DFT results

| Crystal | Space group | Theory | Result |
|---|---|---|---|
| ordered Ta0.5Nb0.5SeS2 | P21/m | PET-MAD, harmonic (on a structure that the potential relaxed and DFT didn't) | minimum optical mode frequency at Γ from a machine-learning force field (MLFF, imaginary modes negative) 46 cm⁻¹; ML-potential frequency of the top Gamma-point phonon excluding the LO shift 489 cm⁻¹; MLIP-predicted frequency of the softest cell-doubling mode (negative for an unstable mode) 15 cm⁻¹; most negative phonon frequency (MLIP, 0 if no imaginary modes) 0 cm⁻¹; phonon ω_max (MLIP) 491 cm⁻¹; mean phonon frequency ⟨ω⟩ (MLIP) 209 cm⁻¹ |
| PNS2 | C2221 | r2SCAN+rVV10 | net magnetization 0.00 μ_B/atom |
| Mn4SeS3 | P4/mmm | r2SCAN+rVV10 | cell volume per atom 17.7 A^3/atom |
| YNbN2 | P63/mmc | HSE06 hybrid DFT | theoretical direct gap E_g^dir 0.76 eV |